DFT results

DFT (LDA) run on rock salt CeO, (0 0 1)-oriented surface, film thickness 14.8 Å (remark: doubtful: it includes the strain energy of another functional's geometry) finished: surface energy = 1.44 J/m2
vdW-DF2 run on tetragonal strontium calcium indium nitride (Sr2CaInN) (space group P4/mmm), Pb_{Sr} center, on 1 of 16 sublattice sites finished: density of states within about 0.4 eV of the Fermi level = 0.816 states/eV per atom
DFT-r2SCAN run on Mg-Ti-Cu-In compound MgTiCuIn, film, in (110) orientation,, roughly 11 Å in thickness, outermost In sites occupied by Ga finished: calculated band gap = 0.00 eV
DFT-HSE06 run on tetragonal silver gallium selenide (AgGa2Se4) (space group P-42m), In_{Ag} center, on 1 of 4 sublattice sites finished: density of states within about 0.4 eV of the Fermi level = 0.336 states/eV per atom
PET-MAD-S 1.6 (machine-learned potential) run on rhombohedral ZnCd3STe3 (space group R3m), Cd_{Zn}^× center, 32-atom supercell, referenced to the pure elements finished: formation energy = 0.04 eV
MS0 run on cubic La-Y-Ru-Pd compound LaYRuPd (space group F-43m), Co_{Ru} center, on 1 of 8 sublattice sites finished: density of states within about 0.4 eV of the Fermi level = 0.522 states/eV per atom
DFT-PBEsol run on tetragonal Y-Pt-Zn compound YPt2Zn (space group P4/mmm), Pt_{Zn}^× center, supercell of 32 atoms finished: density of states within about 0.4 eV of the Fermi level = 0.269 states/eV per atom
DFT-PBEsol run on cubic Mn-Ru-Ni-Al compound MnRuNiAl (space group F-43m) (remark: without LO-TO splitting) finished: highest zone-center phonon frequency = 330 cm-1
r2SCAN+rVV10 run on trigonal zirconium iron arsenide (Zr6FeAs2) (space group P31m), Ge_{As} center, on 1 of 6 sublattice sites finished: substitution energy = 0.94 eV
DFT-HSE06 run on Ag3Sn (space group Pm-3m), Au substituting for Ag, 1 in 24 finished: substitution energy = -0.18 eV
DFT-r2SCAN run on famatinite Cu3SbS4 (space group I-42m), Ti substituting for Sb, 1 in 4 finished: lattice constant a = 5.345 Å, lattice constant c = 10.68 Å, mean distance from the doped site to its 4 nearest neighbours = 2.304 Å, change in volume per atom = -1.545 %
MACE-MPA-0 (machine-learned potential) run on cubic Mn-Rh-Co-Ga compound MnRhCoGa (space group F-43m), (1 1 0)-oriented surface, film thickness 6.2 Å finished: surface energy = 1.81 J/m2
DFT-r2SCAN run on MgSO4 (space group I-4), V substituting for S, 1 in 4 finished: lattice constant a = 5.349 Å, lattice constant c = 7.874 Å, mean distance from the doped site to its 4 nearest neighbours = 1.704 Å, change in volume per atom = 10.54 %
DFT-r2SCAN run on tetragonal Zr-Ta-Nb compound ZrTa2Nb3 (space group P4/mmm), (1 1 0)-oriented surface, film thickness 9.3 Å finished: work function = 4.51 eV
r2SCAN+D4 run on Mg2Cd3Se2Te3 (space group I-4m2), (100) surface, 4.5 Å film finished: surface energy = 0.37 J/m2
DFT-HSE06 run on In2Al2BAs3P2 (space group Cm) finished: energy of mixing from In2Al2BP5 and In2Al2BAs5 in the Cm structure = 16.23 meV/atom
rMS-RPBEl run on monoclinic potassium hafnium oxide (KHfO3) (space group C2/c) (remark: doubtful: it includes the strain energy of another functional's geometry) finished: formation energy = -2.43 eV/atom
HISS+SOC run on trigonal Zr-Ni-Au-Al compound ZrNiAuAl (space group P-3m1), (10-10)-oriented surface, film thickness 7.4 Å finished: density of states within about 0.2 eV of the Fermi level = 0.485 states/eV per atom
r2SCAN+rVV10+SOC run on tetragonal W-Ru-Ni compound WRuNi2 (space group P4/mmm) finished: density of states within about 0.4 eV of the Fermi level = 0.710 states/eV per atom
DFT-r2SCAN run on monoclinic Sb6S2Te7 (space group C2/m), I_{Te} center (site 2 of 4), on 1 of 21 sublattice sites (remark: doubtful: the cells may differ in a second way, such as a distortion that only some of them made, so their differences needn't come from the stated change) finished: substitution energy = -0.03 eV
AM05 run on monoclinic Cu2MgSiS2Se2 (space group C2), As_{S} center, on 1 of 8 sublattice sites (remark: doubtful: it includes the strain energy of another functional's geometry) finished: substitution energy = 1.74 eV
LDA+U run on monoclinic VBa2PO7 (space group Cm), Ba_{i}^× center, supercell of 33 atoms finished: net spin moment of the cell = 2 μB, largest spin moment on one atom = 0.907 μB
r2SCAN+rVV10 run on monoclinic tin platinum selenide (SnPt3Se8) (space group C2/m), F_{i}^× center, supercell of 24 atoms finished: largest shift of a host atom = 0.359 Å
PET-OMat-S+D3(BJ) (machine-learned potential) run on cubic Mo-Cr compound MoCr (space group Fd-3m), (1 1 0)-oriented surface, film thickness 8.5 Å finished: surface energy = 3.67 J/m2